DFT results

compound & symmetry & method & calculated band gap [eV] & expt. \\
\hline
Tl2BaI4 & Cmmm & HSE06 hybrid DFT & 2.62 & - \\
CsCeS$_{2}$Cl & P2$_{1}$/m & HSE06 hybrid DFT & 2.32 & - \\
Rb2UOS3 & Immm & HSE06 hybrid DFT & 1.69 & - \\
FeNi14Ir & Amm2 & r2SCAN meta-GGA & 0.00 & - \\
Mn$_{2}$ScZrS$_{6}$ & R3 & r2SCAN meta-GGA & 0.00 & - \\
β-lutetium orthoborate & - & GW (G0W0 from r2SCAN) & 8.00 & - \\
hafnium(IV) oxide & P2$_{1}$2$_{1}$2 & HSE06 hybrid DFT & 5.77 & HfO2 (monoclinic, P21/c): band gap 5.7 eV \\
Sc$_{2}$SiO$_{4}$(CO$_{3}$) & P-1 & HSE06 hybrid DFT & 5.82 & - \\
CaGeSi & C2/m & HSE06 hybrid DFT & 0.00 & - \\
Li$_{2}$Ca$_{2}$BiSb & P-6m2 & HSE06 hybrid DFT & 0.79 & - \\
Fr$_{2}$TiAs$_{2}$ & Ibam & r2SCAN+rVV10 & 0.52 & - \\
ScRuSb2 & P4/nmm & r2SCAN meta-GGA & 0.00 & - \\